Paired In-on-Tl and Tl-on-In antisites in TlIn3F10 [Pmma, orthorhombic] (charge: 0) was studied in r²SCAN, where its ΔE for site exchange of a nearby atom pair equals 3.73 eV.
Paired Al-on-Ba and Ba-on-Al antisites in Ba3Al2N4 [Pnna, orthorhombic] (charge: 0) was studied in r²SCAN (remark: ends as another defect, in which an exchanged atom lies far from the site that it was given), where its ΔE for site exchange of a nearby atom pair equals 4.52 eV.
Paired Cr-on-Zr and Zr-on-Cr antisites in Zr2Cr4Si5 [Ibam, orthorhombic] (charge: 0) was studied in r²SCAN, where its ΔE for site exchange of a nearby atom pair equals 1.39 eV.
Within r²SCAN, paired Sn-on-Sr and Sr-on-Sn antisites in Sr2SnS3F2 [Pnma, orthorhombic] (charge: 0) (remark: ends as another defect, in which an exchanged atom lies far from the site that it was given) is found to have a ΔE for site exchange of a nearby atom pair of 3.92 eV.
Within r²SCAN, paired Co-on-Fe and Fe-on-Co antisites in FeCo3Al4 [P4/mmm, tetragonal] (charge: 0) is found to have a ΔE for site exchange of a nearby atom pair of 0.24 eV.
Al and Hf on each other's sites in Hf3Al3C5 [P63/mmc] (charge: 0) was studied in r²SCAN, where its ΔE for site exchange of a nearby atom pair equals 3.07 eV.
Paired Si-on-V and V-on-Si antisites in V3SiC [Cmcm, orthorhombic] (charge: 0) was studied in r²SCAN, where its ΔE for site exchange of a nearby atom pair equals 4.49 eV.
Paired Ga-on-Sn and Sn-on-Ga antisites in Y2Pt4GaSn3 [P-4m2, tetragonal] (charge: 0) was studied in r²SCAN, where its ΔE for site exchange of a nearby atom pair equals -0.39 eV.
Fe and S on each other's sites in mackinawite (FeS) [P4/nmm] (charge: 0) was studied in r²SCAN+rVV10 (remark: ends as another defect, in which an exchanged atom lies far from the site that it was given), where its ΔE for site exchange of a nearby atom pair equals 5.50 eV.
Within r²SCAN, Ag and As on each other's sites in Ag3AsS4 [Pmn21] (charge: 0) is found to have a ΔE for site exchange of a nearby atom pair of 2.63 eV.
Within r²SCAN+rVV10, Cs and Sn on each other's sites in CsSn2Cl5 [I4/mcm] (charge: 0) is found to have a ΔE for site exchange of a nearby atom pair of 0.73 eV.
Paired Lu-on-Ti and Ti-on-Lu antisites in pyrochlore lutetium titanate (charge: 0) was studied in r²SCAN, where its ΔE for site exchange of a nearby atom pair equals 1.32 eV.
Within r²SCAN+rVV10, paired Sc-on-Y and Y-on-Sc antisites in Y3ScSb2 [Ibam, orthorhombic] (charge: 0) is found to have a ΔE for site exchange of a nearby atom pair of -0.11 eV.
Paired Pd-on-Si and Si-on-Pd antisites in Pd6Si5 [P2_1/m, monoclinic] (charge: 0) was studied in r²SCAN, where its ΔE for site exchange of a nearby atom pair equals 1.27 eV.
Within r²SCAN+rVV10, paired Rb-on-Sn and Sn-on-Rb antisites in RbSn2Cl5 [I4/mcm, tetragonal] (charge: 0) is found to have a ΔE for site exchange of a nearby atom pair of 0.41 eV.
Paired Al-on-In and In-on-Al antisites in ordered In0.25Al0.75P [P-43m, cubic] (charge: 0) was studied in r²SCAN, where its ΔE for site exchange of a nearby atom pair equals -0.06 eV.
Paired Ge-on-Sr and Sr-on-Ge antisites in strontium orthogermanate [Pna2_1, orthorhombic] (charge: 0) was studied in r²SCAN, where its ΔE for site exchange of a nearby atom pair equals 5.86 eV.
Paired C-on-Ca and Ca-on-C antisites in calcium carbide [I4/mmm, tetragonal] (charge: 0) was studied in r²SCAN (remark: ends as another defect, in which an exchanged atom lies far from the site that it was given), where its ΔE for site exchange of a nearby atom pair equals 7.11 eV.
Paired H-on-O and O-on-H antisites in diaspore (aluminum oxyhydroxide) (charge: 0) was studied in r²SCAN (remark: ends as another defect, in which an exchanged atom lies far from the site that it was given), where its ΔE for site exchange of a nearby atom pair equals 7.47 eV.
Within r²SCAN, paired Ti-on-V and V-on-Ti antisites in Ti3VN4 [Pm-3m, cubic] (charge: 0) is found to have a ΔE for site exchange of a nearby atom pair of 0.32 eV.
Within r²SCAN, Al and Ti on each other's sites in Ti3AlC4 [Pm-3m] (charge: 0) is found to have a ΔE for site exchange of a nearby atom pair of 0.06 eV.
Within r²SCAN, Ga and Pd on each other's sites in LaPdGa [Pnma] (charge: 0) is found to have a ΔE for site exchange of a nearby atom pair of 0.52 eV.
Within r²SCAN, paired In-on-Rh and Rh-on-In antisites in CsCl-type RhIn (charge: 0) is found to have a ΔE for site exchange of a nearby atom pair of 3.42 eV.
Pt and Ta on each other's sites in TaPt2 [Cmcm] (charge: 0) was studied in r²SCAN, where its ΔE for site exchange of a nearby atom pair equals 2.99 eV.